First-principles data

## rhombohedral Ag4TaSb3O12 [R3m]
r²SCAN results
bulk modulus: 148 GPa

## tetragonal MnVN [P4/nmm]
r²SCAN results
bulk modulus: 173 GPa

## CoMoOF5 [P1]
r2SCAN+U+rVV10 results
bulk modulus: 31 GPa

## MgZn2GaN3 [R3m]
r²SCAN results
bulk modulus: 153 GPa

## Th2GaAs [I41/amd]
r2SCAN+rVV10 results
bulk modulus: 93 GPa

## cubic Y3TiPd12 [Im-3m]
r²SCAN results
bulk modulus: 148 GPa

## tetragonal Mn4Rh2AlGe [I4mm]
r²SCAN results
bulk modulus: 116 GPa

## tetragonal FeTh2N4 [I4/mmm]
GGA-PBEsol results
bulk modulus: 230 GPa

## tetragonal Mg2CoRh5B2 [P4/mbm]
r²SCAN results
bulk modulus: 199 GPa

## orthorhombic Ca2AgAuAs2 [Pmmn]
r²SCAN results
bulk modulus: 64 GPa

## monoclinic Mg3V7Si5O20 [C2/m]
r2SCAN+U results
bulk modulus: 199 GPa

## rhombohedral BeFeS2 [R3m]
r²SCAN results
bulk modulus: 75 GPa

## tetragonal Mn4Ni3Cu8Al [P4/mmm]
r²SCAN results
bulk modulus: 146 GPa

## C14 Laves phase Mg2Cu3Si
r²SCAN results
bulk modulus: 110 GPa

## cubic CuMn4GaSe8 [F-43m]
r²SCAN results
bulk modulus: 70 GPa

## tetragonal Cu9Co8Se16 [I-42m]
GGA-PBEsol results
bulk modulus: 45 GPa

## orthorhombic Sr2Pb [Pnma]
r²SCAN results
bulk modulus: 25 GPa

## tetragonal Cu2BeGeSe4 [I-4]
r2SCAN+rVV10 results
bulk modulus: 75 GPa

## trigonal Rb2K2TiSiF12 [P-3m1]
r²SCAN results
bulk modulus: 31 GPa

## rhombohedral Mo2CrB6 [R-3m]
r²SCAN results
bulk modulus: 278 GPa

## rhombohedral TiMo6S8 [R-3]
GGA-PBEsol results
bulk modulus: 107 GPa

## monoclinic NaTlBr4 [P2_1/c]
r2SCAN+rVV10 results
bulk modulus: 11 GPa

## orthorhombic MgSi2B12 [Cmc2_1]
r²SCAN results
bulk modulus: 172 GPa

## monoclinic MgW3O8 [C2/m]
r2SCAN+U results
bulk modulus: 214 GPa

## Nb3Fe8Zn [P3m1]
r²SCAN results
bulk modulus: 167 GPa

## orthorhombic MnCoSn [Cmcm]
r²SCAN results
bulk modulus: 104 GPa

## hexagonal Sc2Mn3Co [P6_3/mmc]
GGA-PBEsol results
bulk modulus: 184 GPa

## tetragonal Zn3Be3Se4S2 [I-42d]
r²SCAN results
bulk modulus: 77 GPa

## tetragonal LaTiBi [P4/nmm]
r²SCAN results
bulk modulus: 66 GPa

## triclinic Fe2O2(OH) [P1]
r2SCAN+U+rVV10 results
bulk modulus: 99 GPa

## tetragonal MgZnS2 [I-42d]
r²SCAN results
bulk modulus: 68 GPa

## tetragonal silver indium disulfide
r2SCAN+rVV10 results
bulk modulus: 62 GPa
measured: bulk modulus = 54.1 GPa (chalcopyrite)